{"compound": "Cu3GeO10P2", "space_group": "P21/m, monoclinic", "method": "DFT-r2SCAN", "elastic constant (C44) [GPa]": 45.0, "elastic constant (C55) [GPa]": 68.5, "elastic constant (C66) [GPa]": 54.6, "elastic constant (C15) [GPa]": 34.3, "elastic constant (C25) [GPa]": 33.6, "elastic constant (C35) [GPa]": 42.1}